| Formula | Symmetry | measured | Functional | Remark | Result |
|---|---|---|---|---|---|
| La3MnCo8 | R3m, No. 160 | - | DFT-r2SCAN | - | net magnetization 0.00 Bohr magnetons per atom |
| LaFeGe2 | Cmmm, No. 65 | - | DFT-r2SCAN | - | ⟨V_Bader⟩(La) 22.3 Å³; ⟨V_Bader⟩(Fe) 14.0 Å³; ⟨V_Bader⟩(Ge) 22.4 Å³ |
| Ag2Mo3O9(SeO3) | P21/c, No. 14 | - | r2SCAN + SOC | - | magnitude of the valence-band spin splitting 0.00 meV; spin-splitting coefficient αVB 0.00 eV Å; conduction band spin-splitting energy 0.00 meV; coefficient α of the linear-in-k spin splitting in the conduction band 0.00 eV Å |
| LaFe9Si4 | I4/mcm, No. 140 | - | DFT-r2SCAN | - | average La Bader charge 1.54 e; average Fe Bader charge 0.03 e; average Si Bader charge -0.44 e |
| Ca3Au2Zn2As4 | P-3m1 | - | DFT-r2SCAN | metallic, and in good metals electrons carry most of the heat | Pugh ratio (K/G) 1.93; speed of sound (longitudinal) 4.19 km s⁻¹; transverse wave speed cT 2.32 km s⁻¹; vm 2.58 km s⁻¹; θD 275 K; amorphous limit of the lattice thermal conductivity 0.63 W m-1 K-1 |
| Y2GeO5 | P21/c | - | DFT-r2SCAN | - | electric field gradient (EFG) Vzz at germanium nuclei 8.19 ×10²¹ V/m²; EFG asymmetry parameter η at the Ge site 0.77; magnitude of CQ(Ge) 38.8 MHz; highest zero-field quadrupole resonance frequency of the Ge nuclei 6.15 MHz |
| SnS2 | R-3m, No. 166 | SnS2 (P-3m1): band gap 2.1 eV (n-type) | DFT-HSE06 | - | calculated VBM–CBM gap 2.17 eV |
| SrAg2AlSe4 | I222, No. 23 | - | r2SCAN+rVV10 | - | average Ag Bader charge 0.34 e; average Sr Bader charge 1.55 e; average Al Bader charge 2.23 e; average Se Bader charge -1.11 e |
| GdY2Pd3In3 | Amm2 | - | DFT-r2SCAN | - | 5d orbital population per Gd atom (occupied states) 2.1; occupied Gd 5d band centre relative to EF -2.31 eV; 4f orbital population per Gd atom (occupied states) 7.1; occupied Gd 4f band centre relative to EF -5.45 eV; 4d orbital population per Y atom (occupied states) 2.0; occupied Y 4d band centre relative to EF -2.23 eV |
| La6MgFe2 | Immm | - | DFT-r2SCAN | - | average La Bader charge 0.58 e; average Mg Bader charge -0.88 e; average Fe Bader charge -1.31 e |
| Sn3Sb2As | I4/mmm, No. 139 | - | r2SCAN+rVV10 | - | spectral extent of optical hyperbolicity 0.00 eV; average interband ε₂ between 800 and 2500 nm 52 |
| ScAu8Ga2 | P-1, No. 2 | - | DFT-r2SCAN | - | Sc 3d contribution to N(EF) in states per eV per Sc atom 0.63; Au 5d contribution to N(EF) in states per eV per Au atom 0.075; Ga 4s contribution to N(EF) in states per eV per Ga atom 0.12; Ga 4p contribution to N(EF) in states per eV per Ga atom 0.28 |